At the HSEsol level, tetragonal Sc$_4$HfPd$_5$ (space group P4/mmm) shows a density of states within about 0.2 eV of the Fermi energy of 0.525 states/eV per atom.
At the DFT-r2SCAN level, rhombohedral CaYSeS (11$\bar{2}$0) (space group R3m) (4.0 Å film) shows a density of states within about 0.2 eV of the Fermi energy of 0.833 states/eV per atom.
At the DFT-HSE06 level, orthorhombic HfTi$_3$Ga$_2$ (110) (space group Pmc2$_1$) (9.5 Å film) shows a density of states within about 0.2 eV of the Fermi energy of 0.607 states/eV per atom.
At the AM05 level, tetragonal Co$_2$Pt$_3$Cu (space group P4/mmm) shows a density of states within about 0.2 eV of the Fermi energy of 0.932 states/eV per atom, an electron spin polarization in an energy window around E$_F$ of -56.45 % and a maximum spin magnetic moment on a single atom of 1.896 μ_B.
At the vdW-DF level, orthorhombic NbW$_3$Mo$_8$ (010) (space group Cmmm) (4.7 Å film) shows a density of states within about 0.2 eV of the Fermi energy of 1.673 states/eV per atom.
At the HISS+SOC level, monoclinic Y$_2$IrNi (space group P2$_1$/m) shows a density of states within about 0.2 eV of the Fermi energy of 0.429 states/eV per atom.
At the DFT-HSE06 level, a film with its surfaces parallel to the (10$\bar{1}$0) planes of Sr$_2$Pt$_3$Zn$_6$ (about 13 Å thick (on the ordered crystal's own axes), with Pd for the outermost Pt) shows a density of states within about 0.2 eV of the Fermi energy of 0.361 states/eV per atom.
At the DFT-HSE06 level, tetragonal Mn$_2$Fe$_3$Pd$_3$Ni$_2$ (space group P4mm) (remark: not the ground state) shows a density of states within about 0.2 eV of the Fermi energy of 0.347 states/eV per atom, an electron spin polarization in an energy window around E$_F$ of -40.97 % and a maximum spin magnetic moment on a single atom of 4.318 μ_B.
At the r2SCAN+rVV10 level, the (110) surface of Ni3Te2Se4 (space group C2/m) (7.2 Å film) shows a density of states within about 0.2 eV of the Fermi energy of 0.587 states/eV per atom.
According to HISS, tetragonal Y$_5$Ir$_4$Ni (110) (space group P4/mmm) (9.4 Å film) has a density of states within about 0.2 eV of the Fermi energy of 0.449 states/eV per atom.
At the DFT-HSE06 level, monoclinic CSi$_7$ (100) (space group C2/m) (3.7 Å film) shows a density of states within about 0.2 eV of the Fermi energy of 0.208 states/eV per atom.
According to r2SCAN+SOC, monoclinic Sc$_5$TiAs$_6$ (010) (space group C2/m) (17.0 Å film) has a density of states within about 0.2 eV of the Fermi energy of 0.255 states/eV per atom.
According to WC, tetragonal TiAu$_2$ (space group I4/mmm) has a density of states within about 0.2 eV of the Fermi energy of 0.621 states/eV per atom, a mean Fermi velocity ⟨v$_F$⟩ of 2.176 10⁵ m/s, an electron spin polarization in an energy window around E$_F$ of 34.94 % and a maximum spin magnetic moment on a single atom of 0.251 μ_B.
According to DFT-HSE06, hexagonal NaFeH$_3$ (11$\bar{2}$0) (space group P6$_3$/mmc) (7.5 Å film) (remark: doubtful: the cells may be in different spin or electronic states, so their differences needn't come from the stated change) has a density of states within about 0.2 eV of the Fermi energy of 0.052 states/eV per atom, an electron spin polarization in an energy window around E$_F$ of 99.26 % and a maximum spin magnetic moment on a single atom of 2.017 μ_B.
According to DFT-PBEsol, tetragonal TiNb (110) (space group P4/mmm) (12.1 Å film) has a density of states within about 0.2 eV of the Fermi energy of 1.560 states/eV per atom.
According to DFT-PBEsol, the (100) surface of TiIn2 (space group Cmmm) (4.2 Å film) has a density of states within about 0.2 eV of the Fermi energy of 1.223 states/eV per atom.
At the DFT-r2SCAN level, trigonal CrWCN (11$\bar{2}$0) (space group P3m1) (5.6 Å film) shows a density of states within about 0.2 eV of the Fermi energy of 0.521 states/eV per atom.
According to r2SCAN+SOC, hexagonal HfTiSi (10$\bar{1}$0) (space group P$\bar{6}$2m) (6.0 Å film) has a density of states within about 0.2 eV of the Fermi energy of 1.311 states/eV per atom.
According to DFT-r2SCAN, cubic Ra$_2$YMoO$_6$ (110) (space group Fm$\bar{3}$m) (8.9 Å film) has a density of states within about 0.2 eV of the Fermi energy of 0.508 states/eV per atom.
At the HSE12+SOC level, orthorhombic ScZr$_2$In$_3$ (100) (space group Cmmm) (8.8 Å film) shows a density of states within about 0.2 eV of the Fermi energy of 0.572 states/eV per atom.
According to HISS, hexagonal IrRhZn$_4$Si$_2$ (11$\bar{2}$0) (space group P$\bar{6}$m2) (4.0 Å film) has a density of states within about 0.2 eV of the Fermi energy of 0.444 states/eV per atom.
According to DFT (LDA), hexagonal SrPdP (space group P$\bar{6}$m2) has a density of states within about 0.2 eV of the Fermi energy of 0.485 states/eV per atom and a mean Fermi velocity ⟨v$_F$⟩ of 5.648 10⁵ m/s.
At the DFT-HSE06 level, tetragonal MgPt$_5$Pd$_2$ (space group I4/mmm) shows a density of states within about 0.2 eV of the Fermi energy of 0.683 states/eV per atom.
According to DFT-HSE06, monoclinic Pd$_8$Cu$_2$In (100) (space group C2/m) (19.8 Å film) has a density of states within about 0.2 eV of the Fermi energy of 0.444 states/eV per atom.